DFT results

otherwise clean Si0.5Ge0.5(001)-2×1, strained to the lattice of Si (−2.0%), reaction GeH2* → GeH* + H* (decomposition of an adsorbed fragment; the group's H moves to a surface Ge atom that is bonded to its site) bridging neighbouring atoms of two dimers in one row (Si and Si), 2.36 nm² cell by r²SCAN+rVV10 (remark: one random arrangement of the alloy) -> zero-point energy correction to the activation energy -0.09 eV
amorphous HfO2 with a starting OH coverage of 6.7 nm⁻² and an adsorbed HF loading of 6.7 nm⁻², 1.20 nm² cell by HSE06//r²SCAN+rVV10 (remark: a rebuilt layer, which a real surface needn't reach; one patch of a glass that a learned potential made) -> Ev of the slab relative to E_vac -7.43 eV, conduction band edge position of the slab vs. vacuum -1.84 eV
B in place of one Si atom in the top plane of the Ru/Si-terminated CsCl-type RuSi(110) surface by BEEF-vdW on rescaled rev-vdW-DF2 geometries (remark: the same calculation in rev-vdW-DF2 missed its lab check on pure metals) -> B-on-Si defect formation energy E_f (chemical potentials: gas-phase BH3 − 3/2 H2 for B, elemental solid for Si) 1.21 eV, solute segregation energy (zero at the corresponding site 4.2 Å deep, negative where this site is more stable) 0.40 eV
gaseous Mo(PMe3)2, name: bis(trimethylphosphine)molybdenum by ωB97M-V//ωB97X-D3(BJ) (remark: a ground state's spin is unsure; more diffuse functions might bind the anion more; the ion is at best metastable) -> contribution of molybdenum 5s atomic orbitals to the molecular orbital holding the excess electron in the relaxed anion 47 %, contribution of molybdenum 4d atomic orbitals to the molecular orbital holding the excess electron in the relaxed anion 12 %, contribution of phosphorus 3p atomic orbitals to the molecular orbital holding the excess electron in the relaxed anion 8 %, contribution of phosphorus 3s atomic orbitals to the molecular orbital holding the excess electron in the relaxed anion 6 %, weight of the relaxed anion's excess-electron orbital outside the span of the occupied free-atom shells 25 %, RMS radius of the excess-electron orbital in the relaxed anion 3.0 angstrom
vacant O site at the 180° domain wall lying in the (100) plane of the polar o-phase (Pca2₁) of Hf0.5Zr0.5O2, with the tetragonal pattern reversed and the polar layers in register, cations ordered in planes that alternate along c, charge 0, defect at (0.25, 0.25, 0.25) of the non-polar parent's cell, 4-fold O site, one defect per 51 Å² of wall by r²SCAN on r²SCAN+rVV10 geometries (remark: not checked against measurements) -> binding energy between defect and domain wall, Eb > 0 for attraction 0.099 eV, defect energy offset between the two domains, magnitude 0.026 eV
clean (0001) surface of ruthenium, tetrakis(dimethylamido)hafnium adsorbed on a full inhibitor layer of benzotriazole (bound by benzotriazole → C6H5N3*; 1.9 per nm²), 1.57 nm² cell by transition-state theory on r²SCAN+rVV10 (remark: not checked against measurements; with estimated vibrations) -> Arrhenius parameter Ea of molecular desorption at 250 °C 1.49 eV, log10 of the attempt frequency for molecular desorption in s⁻¹ at 250 °C 23.6, log10 k_des (k_des in s⁻¹) for desorption of the intact molecule at 150 °C 5.8, log10 k_des (k_des in s⁻¹) for desorption of the intact molecule at 250 °C 9.3, log10 k_des (k_des in s⁻¹) for desorption of the intact molecule at 350 °C 11.5
the gas-phase dissociation ZrCpH⁺ → ZrCp⁺ + H by ωB97M-V//ωB97X-D3(BJ) (remark: not checked against measurements) -> fragmentation energy at 0 K 2.65 eV
elementary step CH3NH* → CH3* + NH* on CoAl(110) with mixed Al/Co termination by rev-vdW-DF2 (remark: not checked against measurements) -> reaction energy for separately adsorbed reactants and products -0.65 eV
polar orthorhombic (Pca21) Hf0.5Zr0.5O2 with Si on 6.25% of the cation sites, stress-free, one quasi-random Hf15Zr15Si2O64 cell, uniform polarization reversal through the tetragonal structure by r²SCAN+rVV10 (remark: the tetragonal structure is distorted) -> average displacement of the anions with respect to the cations 0.449 angstrom, mean effective charge of an anion over its switching displacement -1.95 e
magnesium- and hafnium-codoped wurtzite AlN, with 8.33% and 8.33% of cation sites occupied, respectively, (0001) film at +2% biaxial strain, one quasi-random Al40Mg4Hf4N48 cell by r²SCAN+rVV10 -> effective coordination number of Al 4.0, d_mean(Al), bond length 1.913 angstrom, effective coordination number of Mg 4.0, d_mean(Mg), bond length 2.077 angstrom, effective coordination number of Hf 4.1, d_mean(Hf), bond length 2.056 angstrom
α-quartz SiO2 (space group P3221), Ge on Si's site next to interstitial O, charge 0, atom: O with 1 O at 1.48 Å and 1 Si at 1.66 Å, part of the defect by PBEsol ΔSCF on r²SCAN geometries (remark: such values missed their lab check; less sure, as charge may have moved towards the hole) -> O 1s core-level binding energy shift from the defect-free crystal 0.83 eV
gaseous LaCp3, name: tris(cyclopentadienyl)lanthanum by ωB97M-V without VV10//ωB97X-D3(BJ) (remark: not checked against measurements) -> mean static electronic polarizability volume α′ 29.3 Å³